DFT results

At the r2SCAN meta-GGA level, the (010) surface of SrAu2SnS4 (I222) (11.4 Å film) shows a CBM depth below vacuum of 3.94 eV.
At the vdW-DF-cx level, the (010) surface plane of ZnSnPSb (Cc) (12.7 Å thick) shows a CBM depth below vacuum of 4.50 eV.
At the HSE06 hybrid DFT level, the (001) surface plane of calcium dioxide (Immm) (6.8 Å thick) shows a CBM depth below vacuum of 0.83 eV.
According to DFT-LDA, the (010) surface of HgSbTeI (Cm) (8.5 Å film) has a CBM depth below vacuum of 4.35 eV.
According to DFT (PBEsol), the (001) surface plane of stishovite (silicon dioxide) (P4_2/mnm) (9.4 Å thick) has a CBM depth below vacuum of 4.31 eV. Measurements on SiO2 (amorphous) find an electron affinity of 0.9 eV (300 K, approximate).
At the DFT (PBEsol) level, the (010) surface plane of baddeleyite-type scandium oxide fluoride (10.2 Å thick) shows a CBM depth below vacuum of 1.13 eV.
At the HSE12s level, a film, in (010) orientation, of BeZnSe2 (~8 Å thick ({110} of the parent cubic lattice), outermost Se replaced by Te) shows a CBM depth below vacuum of 3.08 eV.
According to r2SCAN meta-GGA, the (100) surface of Tl4InBr5 (I4/m) (10.3 Å film) has a CBM depth below vacuum of 2.74 eV.
According to DFT (PBEsol), the (11-20) surface plane of RbScTe2 (R-3m) (10.6 Å thick) has a CBM depth below vacuum of 3.20 eV.
According to HSEsol, the (11-20) surface plane of ordered Cd0.8Hg0.2Se (R3m) (4.3 Å thick) has a CBM depth below vacuum of 3.74 eV.
According to HSE06 hybrid DFT, the (10-11) surface plane of BaCa2P2 (P-3m1) (3.6 Å thick) has a CBM depth below vacuum of 1.69 eV.
At the WC level, the (001) surface plane of titania (Pnma) (18.1 Å thick) shows a CBM depth below vacuum of 4.10 eV. Experimentally, TiO2 (phase not stated) has an electron affinity of 4.2 eV (approximate, solar cell photoanode).
At the DFT (PBEsol) level, the (11-20) surface of ZnInAsTe (R3m) (4.3 Å film) shows a CBM depth below vacuum of 3.58 eV.
At the DFT-LDA level, a free-standing 2D crystal of InPbClI2 (Cmcm) (3 monolayers) shows a CBM depth below vacuum of 3.65 eV.
At the r2SCAN+rVV10 level, a free-standing 2D crystal of ordered W0.5Mo0.5O3 (Pm) (1L nanosheet) (remark: doubtful) shows a CBM depth below vacuum of 7.62 eV.
At the HSE06+D3 level, a free-standing 2D crystal of digallium pentatelluride (C2/m) (1L nanosheet) shows a CBM depth below vacuum of 3.77 eV.
At the DFT-LDA level, the (110) surface plane of elemental silicon (C2/m) (slab thickness 10.8 Å, H-passivated) shows a CBM depth below vacuum of 3.60 eV.
At the r2SCAN+rVV10 level, the (010) surface plane of Cu2ZnSiO4 (C2/m) (5.6 Å thick) shows a CBM depth below vacuum of 3.62 eV.
At the HSE06 hybrid DFT level, the (110) surface plane of Al2SbBi (I-42d) (13.3 Å thick) shows a CBM depth below vacuum of 3.88 eV.
According to HSE06 hybrid DFT, the (11-20) surface plane of NaTbS2 (R-3m) (4.0 Å thick) has a CBM depth below vacuum of 2.10 eV.
According to rSCAN, the (11-20) surface plane of Pb3Sn2Se2Te3 (R3m) (8.8 Å thick) has a CBM depth below vacuum of 3.75 eV.
According to vdW-DF-cx, the (001) surface plane of ordered Si0.5Sn0.5 (P4_322) (slab thickness 5.9 Å, H-passivated) has a CBM depth below vacuum of 3.29 eV.
According to DFT-LDA, the (11-20) surface plane of Ga2AlBAs4 (R3m) (3.9 Å thick) has a CBM depth below vacuum of 3.89 eV.
According to r2SCAN+D3(BJ), a neutral Se vacancy in a sheet of Mo2SSeTe2 (36-atom cell) (remark: doubtful) has a CBM depth below vacuum of 4.39 eV.